Calculated properties

compound & system & method & remark & areal density of contacts from the film's Sc to the electrode's B [per nm²] & shortest length of contacts from the film's Sc to the electrode's B [Å] & mean length of contacts from the film's Sc to the electrode's B [Å] \\
\hline
TiB2(0001)/w-Ga0.67Sc0.33N(0001)/TiB2(0001) junction in short circuit with B termination of both electrodes & 8 cation planes thick, ordered alloy with zigzag chains of the rarer cation, AlB2-type TiB2 strained to fit the film, single domain, at the interface that the polarization points away from & r2SCAN+rVV10 & not checked against measurements; the electrode is strained by up to 5.3%; an electrode reconstructed; an interface reacted & 17.6 & 2.53 & 2.74 \\